First-principles data

When Cr3As2O8 (P-1) is calculated with DFT (r2SCAN) (remark: not the ground state), the mean electron mass is 0.54 electron masses.
We ran DFT (r2SCAN) on Se4Zr5 (I4/m) and found that its volume is 22.2 Å³ per atom.
We ran EAM (force field) on Ag5Au4 (I4/mmm) and found that its elastic constant C44 is 49.99 GPa, its Poisson's ratio (Hill average) is 0.377, its longitudinal speed of sound in a polycrystal is 3.374 km/s, its transverse speed of sound in a polycrystal is 1.500 km/s and its elastic Debye temperature is 196.5 K.
We ran DFT-LDA on BeCd3Mg2Te6 (P3m1) and found that its mean electron mass is 0.10 electron masses.
We ran HSE06+D3(BJ) on Br4CdV (C2/m) (spins parallel) and found that its largest spin moment on one atom is 2.680 μB.
When MoN4W (P-6m2) (+3% biaxial strain in the (11-20) plane) is calculated with hybrid DFT (HSE06), the strain normal to the (11-20) plane is -1.692 %.
When Pd6Pt (C2/m) is calculated with DFT (r2SCAN), the volume is 15.0 Å³ per atom.
When Sc2PSe (Pmmn) is calculated with DFT (r2SCAN), the bulk modulus is 93 GPa.
When Lu2Ni2O7 (Fd-3m) is calculated with BEEF-vdW, the bulk modulus is 181 GPa.
We ran DFT (r2SCAN) on C2N2NbZr3 (R-3m) and found that its lattice constant a is 3.248 Å, its lattice constant c is 31.80 Å, its density is 7.179 g/cm³ and its mean distance to the nearest neighbour is 2.280 Å.
When Sc8Se9Te3 (C2) (+4.5% biaxial strain in the (010) plane, other dimensions held) is calculated with hybrid DFT (HSE06), the mean distance to the nearest neighbour is 2.729 Å, the shortest distance from Te to its first shell of neighbours is 2.888 Å and the longest distance from Te to its first shell of neighbours is 3.021 Å.
We ran SevenNet-l3i5 (machine-learned potential) on HIOSr (C2/m) (remark: without LO-TO splitting) and found that its top optical phonon is 3640 cm⁻¹.